Computed values

| crystal | symmetry | theory | remark | result |
|---|---|---|---|---|
| Zn5SeTe4 | Imm2 | r2SCAN | - | calculated min. direct gap 1.579 eV |
| Ga5P4As | Cm | PBEsol | doubtful | electron effective mass 0.30 m₀ |